DFT results

compound  space group  functional  volume [Å³/atom]
orthorhombic SnHfO4  Cmmm  CHGNet 0.3.0 (machine-learned potential)  12.7